bare β-Ga2O3(010), surface O atom (bonded to 4 Ga; 1.6 Å below the adsorbate-free surface's top heavy atom) beside reacted H2 (split into H (on Ga) and H (on O)), coverage 0.73 per nm²
functional: r2SCAN+rVV10
remark: the surface is metastable, as it has a lower form; other products may be lower
shortest bond length O-Ga: 1.91 Å
longest bond length O-Ga: 2.17 Å